{"formula": "La₂BiS₅", "sg": "P1̄, triclinic", "xc": "r²SCAN+rVV10", "formation energy [eV per atom]": -1.73}
{"formula": "BaSnSb₂S₆", "sg": "C2/c, monoclinic", "xc": "r2SCAN", "formation energy [eV per atom]": -0.81}
{"formula": "ZrNb₃Cr₂Mn₆", "sg": "Cm, monoclinic", "xc": "r2SCAN", "formation energy [eV per atom]": -0.05}
{"formula": "YRuGaSb₃", "sg": "P4/nmm, tetragonal", "xc": "r²SCAN+rVV10", "formation energy [eV per atom]": -0.62}
{"formula": "Te₂S₅", "sg": "P2₁2₁2₁, orthorhombic", "xc": "r²SCAN+rVV10", "formation energy [eV per atom]": 0.04}
{"formula": "MgCuZn3", "sg": "P1", "xc": "PBEsol", "formation energy [eV per atom]": -0.12}
{"formula": "CuWF₈", "sg": "P2₁, monoclinic", "xc": "r²SCAN+rVV10", "formation energy [eV per atom]": -2.58}
{"formula": "BiSnGeO₅", "sg": "P1, triclinic", "xc": "r²SCAN+rVV10", "formation energy [eV per atom]": -1.65}
{"formula": "Au₃GaO₄", "sg": "C2, monoclinic", "xc": "r2SCAN", "formation energy [eV per atom]": -0.64}
{"formula": "SnIr₂O₇", "sg": "P2₁/c, monoclinic", "xc": "r²SCAN+rVV10", "formation energy [eV per atom]": -1.12}
{"formula": "Bi₂FeO₅", "sg": "P1, triclinic", "xc": "r2SCAN", "formation energy [eV per atom]": -1.28}
{"formula": "AgCuPdO2", "sg": "I4/mmm", "xc": "r2SCAN", "formation energy [eV per atom]": -0.32}
{"formula": "GeSb2Se5", "sg": "P21/c", "xc": "r²SCAN+rVV10", "formation energy [eV per atom]": -0.27}
{"formula": "ScSbO₄", "sg": "I4₁md, tetragonal", "xc": "r2SCAN", "formation energy [eV per atom]": -2.53}
{"formula": "Ba₃Fe₂Sc₂Ge₂O₅", "sg": "I4/mmm, tetragonal", "xc": "r2SCAN", "formation energy [eV per atom]": -2.31}
{"formula": "mercuric selenide", "sg": "Pnma, orthorhombic", "xc": "r²SCAN+rVV10", "formation energy [eV per atom]": -0.21, "experimental value": "HgSe (sphalerite, F-43m): formation enthalpy = -58.6 kJ/mol, or -0.304 eV/atom"}
{"formula": "Cr₂Mn₃H₅", "sg": "P3̄m1, trigonal", "xc": "r2SCAN", "formation energy [eV per atom]": 0.01}
{"formula": "Mn₄Pt₂Zn₂C", "sg": "P4/mmm, tetragonal", "xc": "r2SCAN", "formation energy [eV per atom]": -0.32}
{"formula": "Bi₃Th₄PaO₁₅", "sg": "R3m, rhombohedral", "xc": "r2SCAN", "formation energy [eV per atom]": -3.15}
{"formula": "Ni₂CuSi₄", "sg": "R3̄m, rhombohedral", "xc": "r2SCAN", "formation energy [eV per atom]": -0.28}
{"formula": "TiTaMn₄", "sg": "P6₃mc, hexagonal", "xc": "PBEsol", "formation energy [eV per atom]": -0.25}
{"formula": "Lu₂SnO₄", "sg": "P1̄, triclinic", "xc": "r²SCAN+rVV10", "formation energy [eV per atom]": -3.11}
{"formula": "MgFeRu", "sg": "Imma, orthorhombic", "xc": "r2SCAN", "formation energy [eV per atom]": 0.06}
{"formula": "NbFe₄Al₈", "sg": "I4/mmm, tetragonal", "xc": "r2SCAN", "formation energy [eV per atom]": -0.30}